Calculated properties

At the rev-vdW-DF2 level, the band of the Ge-H stretch of GeH bonded to Ge and two Si (one mode per cell) at the reacting site before the step Br* + H* → HBr(g) (at two bonded surface atoms (Ge-Br and Ge-H)) on otherwise hydrogen-covered silicon (110) face (simulation cell of 1.3 nm²) shows a bond length averaged over the stretching bonds of 1.552 Å.

At the r2SCAN+rVV10 level, the band of the Si-O stretch of O bonded to Mo and Si (one mode per cell) at the reacting site after the step O-MoOCl3* + H2O → O-MoOCl2(OH)* + HCl (earlier: MoOCl4 binds at O-H and loses Cl as HCl) on α-cristobalite SiO2(101) with 4.9 single silanols per nm² (1.6 nm² cell) (remark: the product may have lower forms) shows a bond length averaged over the stretching bonds of 1.627 Å, a longitudinal interatomic force constant (Cartesian IFC) of the bond of 20.8 eV/Å² and a fraction of the band's vibrational character from the assigned motion of 38 %.

According to rev-vdW-DF2, the band of the N-C stretch of CH3 bonded to N (mixed with the C-C stretch of CH3 bonded to C; the lower in wavenumber of 2 such; 3 modes per cell) at the reacting site after the step Ge-H* + Hf(NEtMe)4 → Ge-Hf(NEtMe)3* + HNEtMe on H-passivated Ge(100)-2×1 surface made up of H–Ge–Ge–H dimers (simulation cell of 1.3 nm²) (remark: the product may have lower forms) has a bond length averaged over the stretching bonds of 1.458 Å.

According to r2SCAN+rVV10, the band of the N-H stretch of hydrogen-bonded NH2 bonded to Hf and Si (one mode per cell) at the reacting site after the step N-H* + Hf(NMe2)4 → N-Hf(NMe2)3* + HNMe2 on β-Si$_3$N$_4$(10-10) surface terminated with 4.5 NH$_2$ and 4.5 NH per nm² (simulation cell of 1.3 nm²) (remark: the product may have lower forms) has a bond length averaged over the stretching bonds of 1.034 Å, a longitudinal interatomic force constant (Cartesian IFC) of the bond of 32.8 eV/Å² and a length of the H···N hydrogen bond of 1.89 Å.

According to r2SCAN+rVV10, the band of the O-H stretch of hydrogen-bonded OH bonded to two Al (the higher in wavenumber of 2 such; one mode per cell) at the reacting site after the step O-SiMe3* + AlMe3 → O-AlMe2* + SiMe4 (earlier: SiMe3(NMe2) binds at O-H and loses NMe2 as HNMe2) on hydroxylated α-Al2O3(0001), with 15.3 bridging OH per nm² (1.4 nm² cell) (remark: the product may have lower forms) has a bond length averaged over the stretching bonds of 0.958 Å, a longitudinal interatomic force constant (Cartesian IFC) of the bond of 49.9 eV/Å² and a length of the H···C hydrogen bond of 2.14 Å.

According to DFT-PBEsol, the band of the symmetric N-H stretch of NH2 bonded to two Hf (2 modes per cell) at the reacting site before the step N-H* + MoO2Cl2 → N-MoO2Cl* + HCl on aminated monoclinic HfO$_2$(001) with surface densities of 3.8 bridging NH$_2$/nm² and 3.8 bridging OH/nm² (simulation cell of 1.1 nm²) has a bond length averaged over the stretching bonds of 1.024 Å.

According to r2SCAN+rVV10, the band of the symmetric C-H stretch of CH3 bonded to N (mixed with the symmetric C-H stretch of CH2 bonded to N and Ru; one mode per cell) at the reacting site after the step NMe2* → MeN=CH2* + H* (earlier: NMe2 is adsorbed alone) on bare Ru(0001) (1.0 nm² cell) (remark: the product may have lower forms) has a bond length averaged over the stretching bonds of 1.099 Å, a longitudinal interatomic force constant (Cartesian IFC) of the bond of 28.1 eV/Å² and a fraction of the band's vibrational character from the assigned motion of 75 %.

According to r2SCAN+rVV10, the band of the Al-O stretch of O bonded to Al, In and Zn (mixed with the Zn-O stretch of O bonded to Al, In and Zn; the higher in wavenumber of 2 such; one mode per cell) at the reacting site after the step O-H* + O-AlCl2* → (O)2AlCl* + HCl (earlier: AlCl3 monomer binds at O-H and loses Cl as HCl) on amorphous InGaZnO4 with 6.9 OH per nm² (1.2 nm² cell) (remark: one small patch, and a learned potential made the glass; other bonds also changed, which the equation doesn't show; the product may have lower forms) has a bond length averaged over the stretching bonds of 1.802 Å, a longitudinal interatomic force constant (Cartesian IFC) of the bond of 11.4 eV/Å² and a fraction of the band's vibrational character from the assigned motion of 42 %.

At the DFT-PBEsol level, the band of the antisymmetric Pt-C stretch of CH3 bonded to Pt (one mode per cell) at the reacting site after the step Pt(MeCp)Me3 → Pt(MeCp)Me2* + Me* on bare Ir(111) surface (simulation cell of 1.0 nm²) (remark: other bonds also changed, which the equation doesn't show; the product may have lower forms) shows a bond length averaged over the stretching bonds of 2.086 Å.

According to r2SCAN+rVV10, the band of the antisymmetric C-H stretch of CH3 bonded to N (mixed with the symmetric C-H stretch of CH3 bonded to N; the 3rd highest in wavenumber of 3 such; one mode per cell) at the reacting site after the step Hf(NMe2)4 → Hf(NMe2)3* + NMe2* on clean GaN(10-10) slab (simulation cell of 1.0 nm²) (remark: the product may have lower forms) has a bond length averaged over the stretching bonds of 1.103 Å, a longitudinal interatomic force constant (Cartesian IFC) of the bond of 26.7 eV/Å² and a fraction of the band's vibrational character from the assigned motion of 55 %.

According to DFT-PBEsol, the band of the symmetric W-N stretch of N bonded to two C and two W (mixed with the motion of the slab's own bonds; one mode per cell) at the reacting site after the step SiMe3(NMe2) → SiMe3* + NMe2* on bare W(110) surface (simulation cell of 1.1 nm²) (remark: the product may have lower forms) has a bond length averaged over the stretching bonds of 2.199 Å.

According to rev-vdW-DF2, the band of the antisymmetric C-H stretch of CH3 bonded to C (4 modes per cell) at the reacting site after the step Ru(dmbd)(CO)3 → Ru(dmbd)(CO)2* + CO* (dmbd = 2,3-dimethylbutadiene) on bare Mo(110) (1.1 nm² cell) (remark: the product may have lower forms) has a bond length averaged over the stretching bonds of 1.102 Å.

At the r2SCAN+rVV10 level, the band of the symmetric Mo-O stretch of O bonded to Mo (one mode per cell) at the reacting site after the step O-H* + MoO2Cl2 → O-MoO2Cl* + HCl on Si$_{0.5}$Ge$_{0.5}$(100), with OH on each dimer's Si and H on its Ge, on alternate sides of the row (simulation cell of 1.2 nm²) (remark: one random arrangement of the alloy; the product may have lower forms) shows a bond length averaged over the stretching bonds of 1.698 Å and a longitudinal interatomic force constant (Cartesian IFC) of the bond of 46.3 eV/Å².

According to rev-vdW-DF2, the band of the Co-C stretch of C bonded to Co, O and three Rh (mixed with the skeletal bend at Rh bonded to C, O and 9 Rh; the lower in wavenumber of 2 such; one mode per cell) at the reacting site after the step CoCp(CO)2 → Co(C5H5)(CO)* + CO* on bare Rh(111) surface (simulation cell of 1.0 nm²) (remark: the product may have lower forms) has a bond length averaged over the stretching bonds of 1.832 Å.